First-principles data

| Crystal | Symmetry | Case | Method | Remark | Result |
|---|---|---|---|---|---|
| tetragonal Ga₂ZnIr₃ | P4/mmm, No. 123 | magnesium dopant on a zinc site (Mg_Zn), 1 out of 4 | DFT (PBEsol) | - | density of states within about 0.4 eV of the Fermi level 0.206 states/eV per atom |
| Sc2Cr2CSi2 | C2/m | - | r2SCAN meta-GGA | - | elastic Debye temperature 610.2 K |
| orthorhombic CsC₂N₂I₃ | Pmmn, No. 59 | silicon dopant on a nitrogen site (Si_N), 1 out of 8 | r2SCAN+D4 | doubtful: the cell isn't fully relaxed | net spin moment of the cell 1 μB; largest spin moment on one atom 0.279 μB |
| rhombohedral Cr₃N₂ (0001) surface | R3̄c, No. 167 | 4.7 Å thick layer | r2SCAN meta-GGA | - | work function 5.56 eV |
| tetragonal SnPb₄Se₂Te₃ (100) surface | I4mm, No. 107 | 8.9 Å thick layer | HSEsol | - | calculated smallest direct gap 1.095 eV |
| trigonal Ag₂RhMg₃ (101̄0) surface | P3̄m1, No. 164 | 7.8 Å thick layer | HISS | - | calculated band gap 0.00 eV |
| cubic GaAuBa (001) surface | P2₁3, No. 198 | 13.8 Å thick layer | HISS | doubtful: it includes the strain energy of another functional's geometry | surface energy 0.75 J/m² |
| trigonal Ti₂HfTe₆ | P3̄1m, No. 162 | - | r2SCAN-L | doubtful: it includes the strain energy of another functional's geometry | formation energy -0.83 eV per atom |
| trigonal SrH₂S₂ | P3̄m1, No. 164 | neutral vacancy on the hydrogen sublattice (V_H), 45 atoms per supercell | r2SCAN+rVV10 | - | net spin moment of the cell 1 μB |
| tetragonal In₂Sc₃Mg | P4/mmm, No. 123 | - | DFT (PBEsol) | - | volume 21.8 Å³ per atom |
| monoclinic AlAg₂ (001) surface | C2/c, No. 15 | 4.6 Å thick layer | r2SCAN+SOC | - | work function 4.56 eV |
| triclinic Tl₂Se₂O₅ | P1, No. 1 | neutral vacancy on the thallium sublattice (V_Tl) (5-fold site), 27 atoms per supercell | B3LYP | - | calculated widest gap near the Fermi level 2.866 eV; calculated gap between filled and empty levels 1.465 eV; net spin moment of the cell 1 μB; largest spin moment on one atom 0.253 μB |